When an unsupported 8-cation-layer ZrO2 (-101) slab cleaved from the monoclinic P21/c phase (under +3% biaxial strain, clean surfaces) is calculated with r2SCAN+rVV10 (remark: not checked against measurements), the average cation Bader charge in cation layer 1 from the surface (averaged over both surfaces) is 2.60 e, the average cation Bader charge in cation layer 2 from the surface (averaged over both surfaces) is 2.66 e, the average cation Bader charge in cation layer 3 from the surface (averaged over both surfaces) is 2.67 e and the average cation Bader charge in cation layer 4 from the surface (averaged over both surfaces) is 2.68 e. When Y3Tl5 [Cmcm] (r2SCAN structure, axes b < a < c) is calculated with r2SCAN with spin–orbit coupling + Boltzmann transport with a constant relaxation time (remark: the same calculation in r2SCAN missed its lab check on Hall coefficients for a constant mean free path; a component's sign depends on the scattering that is assumed), the ordinary low-field Hall coefficient R_H for B ∥ a at 295 K (negative for electrons) is -0.155 ×10⁻¹⁰ m³/C, the ordinary R_H (B ∥ b, B → 0, 295 K) is -5.94 ×10⁻¹⁰ m³/C, the low-field ordinary Hall coeff. (295 K, B ∥ c, n-type negative) is -3.75 ×10⁻¹⁰ m³/C and the ordinary R_H at 295 K (low-field limit, directional average, negative if electron-like) is -3.28 ×10⁻¹⁰ m³/C. When an In atom (bonded to 5 O; 3.61 Å from the defect) at an O vacancy holding one H (charge -1; as H on metal; the missing O was bonded to 1 In, 1 Ga and 1 Zn; nearest metals In at 1.7 Å, Ga at 1.8 Å, Zn at 2.1 Å, Zn at 2.8 Å and Ga at 3.1 Å) in amorphous InGaZnO4 (cooled at 3 K/ps) is calculated with DFT (r2SCAN) (remark: not checked against measurements; a learned potential made the glass; metals trap two of the electrons, and in HSE06 such forms are almost never as stable as charge +1; without the cell's charged background, about 0.2 eV higher per unit of positive charge; with the core hole its sign may differ), the initial-state ΔBE(In 1s) vs. the In mean in the defect-free film is -0.10 eV and the In 1s binding energy shift without final-state effects, relative to the same atom in the absence of the defect is -0.05 eV. When Sn on the Ga site (Sn_Ga) in zinc-blende AsGa (atoms exchanged with reservoirs of the pure elements) is calculated with hybrid DFT (HSE06) (remark: not checked against measurements), the energy of defect formation with the Fermi level at the gap centre is 1.01 eV, the lowest-formation-energy charge state at midgap is 1 e and the charge-state +1 formation energy (E_F at the VB maximum) is 0.33 eV. When the reaction [C4H12NSi]* + Mo(CO)6 → [C4H12NSi]Mo(CO)5* + CO at a full inhibitor layer of bis(dimethylamino)dimethylsilane (bound by SiMe2(NMe2)2 + H* → SiC4H12N* + C2H7N; 1.8 per nm²), less one molecule per cell, on amorphous Al2O3 with 7.2×10¹⁴ OH/cm² (surface cell area 1.11 nm²) is calculated with rev-vdW-DF2//r2SCAN+rVV10 (remark: not checked against measurements; one patch of a glass that a learned potential made; the slab has a lower form), the transition-state level, with the zero of energy at the separated reactants is 0.99 eV, the activation barrier from the adsorbed state is 1.62 eV, the E(adsorbed products) − E(separated reactants) is 0.38 eV and the overall energy change of reaction from isolated reactants to isolated products is 0.44 eV. When the reaction Rh(C2H4)2(acac)* → Rh(CH3C(O)CHC(CH2)O)(C2H4)2* + H* on Rh(111) (acac: acetylacetonate) is calculated with rev-vdW-DF2 (remark: this method puts whole depositions too far uphill), the reaction energy E_rxn, non-interacting separate adsorbates is -0.34 eV. We ran r2SCAN+rVV10//rev-vdW-DF2 on the reaction Ta(CH3O)* → Ta* + CH3O* on N-terminated ε-TaN(10-11) (remark: this method puts whole depositions too far uphill) and found that its reaction energy E_rxn, non-interacting separate adsorbates is 0.52 eV. When the sublimation 1/4 Cu4(C3H9O3P)4(O2CCF3)4(s) → CuC5F3H9O5P(g) (C3H9O3P has SMILES COP(OC)OC) (molecular crystal, space group P-1, 2 formula units per primitive cell, an ordered model of a disordered crystal) is calculated with rev-vdW-DF2 (remark: this method missed its lab check on differences between like compounds), the ZPE(gas) − ZPE(crystal) is -3.6 kJ/mol. When a Ge substitutional (Ge_Si) in diamond cubic Si [No. 227] (minimum-energy configuration at every charge state) is calculated with DD-r2SCAN, the one third of the trace of the isotropic elastic dipole tensor, Tr(P)/3, in the 0 charge state (positive if the defect expands the lattice) is 1.3 eV. When near-interfacial oxygen vacancy in the Al2O3/Si(001) system (6.7 Å into the amorphous Al2O3 from interface 1, the upper (001) face of Si against Al2O3, at a site bonded to 3 Al, Fermi level at the VBM of Si, against O2 molecules) is calculated with hybrid DFT (HSE06) (remark: one site in one model; includes a wider rearrangement of the stack; not converged with the cell's size; a lower structure may be missing; not checked against measurements), the defect formation energy in charge state +2 is 4.57 eV. We ran HISS on As on the O site (As_O) in β-Ga2O3 (O site, CN = 4 (Ga), d_avg = 2.01 Å, M = 0 μB (q = +3), 1 μB (q = +2), metastable at q = +2) (remark: it has rearranged away from the named sites; one charge is never the lowest (negative U)) and found that its configuration coordinate displacement ΔQ for the +3/+2 transition is 4.00 amu^½ Å and its max. atomic displacement, +3/+2 is 0.35 angstrom. We ran r2SCAN+rVV10 on a C atom (in C6O6W; bonded to O and W; 1.7 Å above the adsorbate-free surface's top heavy atom; one of 4 alike) of reacted W(CO)6 (inserted into a surface Si-N bond) on a-Si3N4 with 4.3 NH2 sites and 4.3 NH sites per nm² of surface (areal coverage of 0.86 per square nanometer) (remark: one small patch, and a learned potential made the glass; the surface is metastable, as it has a lower form; other products may be lower) and found that its length of the C–O bond is 1.15 angstrom and its length of the C–W bond is 2.03 angstrom. We ran ωB97X-D3(BJ) on gaseous Ge(CH2tBu)Cl3⁻ (doublet, anion of: trichloro(neopentyl)germane) and found that its Hirshfeld partial charge on germanium is 0.23 e, its Hirshfeld charge on the neopentyl ligand is -0.23 e, its algebraically smallest Hirshfeld charge of an individual chlorine atom is -0.36 e, its maximum Cl partial atomic charge (Hirshfeld) is -0.28 e, its Hirshfeld N_α − N_β for the Ge atom is 0.47 and its Hirshfeld spin population on the neopentyl ligand is 0.09. We ran CCSD(T)//ωB97X-D3(BJ) on gaseous RhBr4 (name: rhodium tetrabromide) (remark: not checked against measurements; a ground state's spin is unsure) and found that its AEA is 4.45 eV and its anion vertical electron detachment energy (VEDE) is 4.87 eV. We ran r2SCAN+rVV10 on monolayer WS2 on a polar monolayer of α-In2Se3-type Ga2S3 (2×2 on √3×√3 cells, rotated by 30°, the polar layer strained to fit, the polar layer's dipole towards WS2, which lies on its fourfold side) (remark: not checked against measurements) and found that its binding energy per area between adjacent layers is 14.91 meV/Å², its interlayer spacing d (between the facing atomic planes) is 3.430 angstrom, its V(top vacuum) − V(bottom vacuum) is 1.476 V and its sheet density of electrons donated to WS2 by the polar layer is 1.30 ×10¹² cm⁻². We ran HSE06//r2SCAN+rVV10 on bixbyite-type Y2O3(111) with 0.5 HF per nm² adsorbed on the clean surface (1.94 nm² supercell) and found that its vacuum-level shift ΔE_vac from the unmodified surface, with the slab-interior potential as reference is -0.15 eV. When sudburyite (PdSb) (r2SCAN-relaxed structure) is calculated with LAK + Boltzmann transport with a constant mean free path (remark: not checked against measurements), the orbital MR (B ⊥ I, Bλ = 100 T nm, three-axis average) is 1.1 %, the orbital MR (B ⊥ I, Bλ = 1000 T nm, three-axis average) is 30 %, the longitudinal orbital MR (three-axis average, field × mean free path = 100 T nm) is 0.67 % and the longitudinal orbital MR (three-axis average, field × mean free path = 1000 T nm) is 13 %. When wurtzite Al0.83Sc0.17N containing 2.08 at.% lutetium relative to total cations (fully relaxed Al39Sc8LuN48 supercell, one special quasi-random structure) is calculated with r2SCAN+rVV10 (remark: the same calculation in HSE06 missed its lab check), the calculated E_g (counting any defect levels) is 4.24 eV. We ran DFT (r2SCAN) on an O atom (bonded to 2 Ga and 1 Zn; 3.35 Å from the defect) at an O vacancy (charge 0; the missing O was bonded to 1 Ga and 2 Zn; nearest metals Ga at 1.5 Å, Zn at 1.6 Å, Zn at 2.0 Å, Ga at 3.1 Å and Zn at 3.6 Å) in amorphous Ga-Zn oxide (Ga:Zn = 1:2) (remark: not checked against measurements; a learned potential made the glass; with the core hole its sign may differ) and found that its initial-state ΔBE(O 1s) vs. the O mean in the defect-free film is 0.24 eV and its O 1s binding energy shift without final-state effects, relative to the same atom in the absence of the defect is 0.02 eV. We ran rev-vdW-DF2 on the reaction SiF3* → SiF2* + F* on Ni/Si-terminated NiSi(111) and found that its breaking F-Si bond distance at the TS is 2.16 angstrom, its absolute value of the transition-state imaginary frequency, frozen slab is 115 1/cm, its net Bader charge of the adsorbate at the transition state is -0.57 e and its ΔE_ZPE‡ for the forward reaction is -0.04 eV. We ran r2SCAN ΔSCF on r2SCAN+rVV10 geometries on a C atom (in C8H18N2W; bonded to 3 H and C; one of 6 alike) of the adsorbed product of the step O-H* + O-W(NtBu)2(NMe2)* → (O)2W(NtBu)2* + HNMe2 (earlier: W(NtBu)2(NMe2)2 binds at O-H and loses NMe2 as HNMe2) on a-SiO2 with OH coverage of 4.1 nm⁻² (areal coverage of 0.69 per square nanometer) (remark: its lab check passed, but had no case like this; one small patch, and a learned potential made the glass; the surface is metastable, as it has a lower form; the product may have lower forms) and found that its carbon 1s ionisation energy referred to the adsorbate-free surface's vacuum level after calibration against a single measured line is 289.81 eV. When In hopping between interstitial positions in cuprite (Cu2O) (path: the lowest for long-range travel, charge +1) is calculated with DFT (r2SCAN) (remark: not checked against measurements), the migration barrier is 0.42 eV. When As hopping between interstitial positions in bixbyite In2O3 [No. 206] (path: the lowest for long-range travel, charge +3) is calculated with hybrid DFT (HSE06) (remark: not checked against measurements), the migration barrier is 1.63 eV. We ran ωB97M-V//ωB97X-D3(BJ) on the exchange reaction MoO2I2(g) + Si2H6(g) → MoH(O)2I(g) + SiH3SiH2I(g) and found that its Eckart tunneling correction factor for the highest transition state at 100 °C is 1, its Eckart tunneling correction factor for the highest transition state at 200 °C is 1, its Eckart tunneling correction factor for the highest transition state at 300 °C is 1 and its Eckart tunneling correction factor for the highest transition state at 400 °C is 1.